According to PBE+rVV10L, VZrHf2Se8 (P-3m1) has a theoretical band gap E_g of 0.0 eV.
At the PBE0@PBE level, Ge4SSe2Te (Pm) (uniaxial [010] strain of -1%) shows a theoretical band gap E_g of 1.7 eV.
According to r²SCAN, AlScLa2O6 (P4/mmm) has a theoretical band gap E_g of 3.4 eV.
At the r²SCAN level, ScYSi2O7 (C2) shows a theoretical band gap E_g of 5.5 eV.